Simulation summary

Within r2SCAN with HSE06 band edges, tantalum on the yttrium site in fergusonite TaYO4 (space group No. 15) is found to have an E_CBM - E(−/0) of 0.48 eV.
Vanadium incorporated on the lithium sublattice in NbLi7O6 (space group No. 146) (site 9b, x/a = 0.01, y/b = 0.39, z/c = 0.46) was studied in r2SCAN with HSE06 band edges (remark: The perfect crystal gains by a distortion that a defect or a carrier set off in another calculation, so it is probably unstable at 0 K, and these numbers are for the undistorted form), where its E_CBM - E(+/2+) equals 1.65 eV.
Within r2SCAN with HSE06 band edges, interstitial Sr in Sr2TeF2 (space group I4/mmm) (remark: further charges may be stable) is found to have an E_CBM - E(0/+) of 0.16 eV.
Within r2SCAN with HSE06 band edges, Ni on V's site in SrVO2(SeO3)F (space group Pbca) (remark: further charges may be stable) is found to have an E_CBM - E(3−/2−) of 0.41 eV.